Simulation summary

DFT (PBEsol) predicts that cubic GaCdSc$_{2}$ (space group Fm$\bar{3}$m, #225) (on the lattice of Sc2ZnGa) (remark: without LO-TO splitting) has a highest optical phonon frequency at Γ of 254 cm⁻¹. r²SCAN+D3(BJ) predicts that Mg2SnSiN4 (space group I-42m) (-3% uniaxial strain along [100]) (remark: without LO-TO splitting) has a highest optical phonon frequency at Γ of 800 cm⁻¹.